Simulation summary

When a bilayer of H-MoSTe (S-Mo-Te from the bottom) in AbA CbC stacking (site order: bottom to top, uppercase = anion) is calculated with DFT-LDA (remark: not checked against measurements; rough, as the gap is nearly or fully closed), the energy relative to AbA BaB stacking is 37.67 meV per unit cell, the interlayer spacing between the facing atomic planes is 3.212 Å, the electrostatic potential step (vacuum above minus below) is 2435.6 mV, the interlayer shear mode of rigid layers is 12.7 cm-1 and the interlayer breathing mode of rigid layers is 26.6 cm-1.